1. BaLi4P2 [Cmmm]: r²SCAN+D3(BJ) DOS within ~0.2 eV of EF 0.072 states/eV per atom
2. Au6BBi2 [Fm-3m, #225], in the Pd6BBi2 lattice: PBEsol DOS within ~0.2 eV of EF 0.329 states/eV per atom
3. AgCo4Ni3 [P3m1, #156]: PBEsol DOS within ~0.2 eV of EF 1.050 states/eV per atom, near-EF spin polarization -67.24 %, maximum spin magnetic moment on a single atom 1.723 μB
4. LaCoSiP [P4/nmm, #129], in the LaIrSiP lattice: PBEsol DOS within ~0.2 eV of EF 0.558 states/eV per atom, near-EF spin polarization 24.36 %, G_VRH 44.40 GPa, Hill-averaged Young's modulus 109.7 GPa, stiffness matrix element C11 156.9 GPa, stiffness matrix element C12 43.92 GPa
5. Pb2SnZnSe4 [P4/mmm, #123], in the Pb2SnZnS4 lattice: PBEsol DOS within ~0.2 eV of EF 0.123 states/eV per atom
6. RuAl2 [Fm-3m, #225]: LDA (VWN) DOS within ~0.2 eV of EF 0.413 states/eV per atom, Fermi velocity averaged over the Fermi surface 7.578 10⁵ m/s
7. NbMo8 [I4/mmm, #139], (001)-plane biaxial strain: -0.5%: HSE06 DOS within ~0.2 eV of EF 0.408 states/eV per atom
8. Nb3Au2 [I4/mmm], -1% biaxial strain in the (001) plane: PBEsol DOS within ~0.2 eV of EF 0.686 states/eV per atom, E_strain 3.301 meV per atom, direction-averaged in-plane stress σip (positive for tension) -2.943 GPa
9. Hf5In2Sn [I4/mmm, #139]: OFR2 DOS within ~0.2 eV of EF 0.763 states/eV per atom
10. HfTi5C2 [Pm, #6]: PBEsol DOS within ~0.2 eV of EF 0.897 states/eV per atom
11. δ-AuSn [P63/mmc, #194], (0001)-plane biaxial strain: -2%: PBEsol DOS within ~0.2 eV of EF 0.333 states/eV per atom, Fermi velocity averaged over the Fermi surface 11.42 10⁵ m/s, direction-averaged in-plane stress σip (positive for tension) -3.331 GPa
12. AlB3N3P [Amm2]: HSEsol DOS within ~0.2 eV of EF 0.101 states/eV per atom
13. SrMgAg5 [I-4m2, #119], (001)-plane biaxial strain: +1%: r2SCAN DOS within ~0.2 eV of EF 0.363 states/eV per atom, E_strain 1.575 meV per atom, direction-averaged in-plane stress σip (positive for tension) 1.231 GPa
14. Os4Rh5 [I4/mmm]: AM05 DOS within ~0.2 eV of EF 0.825 states/eV per atom
15. NbV2Si [Ama2, #40]: r2SCAN DOS within ~0.2 eV of EF 1.207 states/eV per atom, G_VRH 71.26 GPa, Hill-averaged Young's modulus 190.7 GPa, νH 0.338, polycrystalline longitudinal elastic wave velocity vl 6.661 km s⁻¹, speed of sound (shear waves, polycrystal) 3.296 km s⁻¹
16. IrRhSi2 [P21/m, #11], (010)-plane biaxial strain: +1%: optB88-vdW (remark: doubtful: the average over energy may be far from the value at the Fermi level itself, and can even change the other way) DOS within ~0.2 eV of EF 0.320 states/eV per atom
17. Hf5IrGa2 [I4/mmm, #139]: MS-B86bl DOS within ~0.2 eV of EF 0.735 states/eV per atom
18. MoRuCo [Amm2, #38], (001)-plane biaxial strain: -0.5%: LDA DOS within ~0.2 eV of EF 0.982 states/eV per atom
19. IrCu2Al4 [Cmmm, #65]: HSE06 DOS within ~0.2 eV of EF 0.195 states/eV per atom, νH 0.240, polycrystalline longitudinal elastic wave velocity vl 6.129 km s⁻¹, speed of sound (shear waves, polycrystal) 3.587 km s⁻¹, Debye temperature from elastic wave velocities 486.2 K
20. Pb3SiC6 [R3m, #160]: HSE06 DOS within ~0.2 eV of EF 0.206 states/eV per atom
21. Ti2Ag [I4/mmm, #139], uniaxial strain ε = -2.25% along [001]: r²SCAN+D3(BJ) DOS within ~0.2 eV of EF 0.491 states/eV per atom, Fermi velocity averaged over the Fermi surface 4.128 10⁵ m/s, E_strain 1.159 meV per atom, σ (uniaxial, tension positive) -1.330 GPa
22. Sc4AsSe4 [C2/m, #12], in the Sc4AsTe4 lattice: PBEsol DOS within ~0.2 eV of EF 0.368 states/eV per atom, G_VRH 29.34 GPa, Hill-averaged Young's modulus 65.65 GPa, νH 0.119, polycrystalline longitudinal elastic wave velocity vl 4.030 km s⁻¹, speed of sound (shear waves, polycrystal) 2.651 km s⁻¹
23. VRe [P21/m, #11]: LDA DOS within ~0.2 eV of EF 0.610 states/eV per atom, Fermi velocity averaged over the Fermi surface 5.246 10⁵ m/s
24. Mo4HfSiN2 [P-6m2]: WC DOS within ~0.2 eV of EF 0.781 states/eV per atom